{"formula": "lonsdaleite (carbon)", "sg": "P63/mmc", "xc": "GGA-PBEsol", "modulus of rigidity (Hill average) [GPa]": 533.2, "E_VRH [GPa]": 1148, "elastic stiffness coefficient c11 [GPa]": 1218, "elastic stiffness coefficient c12 [GPa]": 108.3, "elastic stiffness coefficient c13 [GPa]": 18.93, "experiment": "C (diamond, Fd-3m): shear modulus = 520 GPa, Young's modulus = 1000 GPa (type IIa)"}
{"formula": "CoCu", "sg": "R-3m", "xc": "MEAM (force field)", "modulus of rigidity (Hill average) [GPa]": 67.06, "E_VRH [GPa]": 180.7, "total-energy difference E − E_P-6m2 [meV per atom]": -0.76, "Poisson's ratio (Voigt–Reuss–Hill average)": 0.347, "vL (polycrystal) [km/s]": 5.720, "shear sound speed (polycrystalline) [km/s]": 2.767}
{"formula": "In3PAs2", "sg": "I-4m2", "xc": "GGA-PBE", "remark": "doubtful", "modulus of rigidity (Hill average) [GPa]": 24.76, "E_VRH [GPa]": 64.06, "elastic stiffness coefficient c11 [GPa]": 89.64, "elastic stiffness coefficient c12 [GPa]": 25.46, "elastic stiffness coefficient c13 [GPa]": 40.44, "elastic stiffness coefficient c33 [GPa]": 73.54}
{"formula": "Th2CoN3", "sg": "Immm", "xc": "MACE-MPA-0 (machine-learned potential)", "modulus of rigidity (Hill average) [GPa]": 78.52, "E_VRH [GPa]": 206.4, "ω_max(Γ) of the simulation cell [cm^-1]": 527.2, "Poisson's ratio (Voigt–Reuss–Hill average)": 0.314, "vL (polycrystal) [km/s]": 5.136, "shear sound speed (polycrystalline) [km/s]": 2.674}